Calculated properties

Formula; System; Method; Remark; Lower limit of log10 of the uptake rate on W(110) over that on Si3N4 (350 °C); Upper limit of log10 of the uptake rate on W(110) over that on Si3N4 (350 °C)
clean W(110) vs. a-Si3N4 bearing 4.3 NH2/nm² and 4.3 NH/nm²; "initial uptake of methoxo(methyl)bis(methylcyclopentadienyl)hafnium after the inhibitor (dimethylamino)trimethylsilane (100 Pa; a layer with a one-molecule gap in each cell wherever it stays), precursor at 10 Pa"; transition-state theory on r²SCAN+rVV10 (no better than guessing on published processes); "this method missed its lab check on sticking probabilities; first steps on ideal surfaces, not a film's selectivity; one patch of a glass that a learned potential made; the limits are for a further step that takes 1 s or no time; the slab has a lower form; this approach missed its lab check on selectivity; uptake on W(110) is rough"; 6.9; 8.6